cubic InP (F-43m), Si-vacancy pair (Si_In–V_In), charge -1, spin 1/2, about C1 symmetry, nucleus: In with 4 P at 2.55 to 2.57 Å, 2.56 Å from the atom with the most spin
functional: HSE06
remark: the isotropic part lacks core polarization
indium-115 isotropic HFC constant: -93.6 MHz
axial component of the ¹¹⁵In hyperfine tensor, (A∥ − a_iso)/2: -2.19 MHz

bixbyite In2O3 (Ia-3), Au incorporated on the In sublattice (Au_In), charge +1, spin 1/2, on the In site with 6 O at a mean 2.18 Å, about Ci symmetry, nucleus: In with 6 O at 2.13 to 2.23 Å, 3.87 Å from the atom with the most spin, mean of 2 alike
functional: HSE06
remark: this charge is never the stable one; rough, as it's sensitive to the k-mesh; the isotropic part lacks core polarization
indium-115 isotropic HFC constant: -29.3 MHz
axial component of the ¹¹⁵In hyperfine tensor, (A∥ − a_iso)/2: 2.56 MHz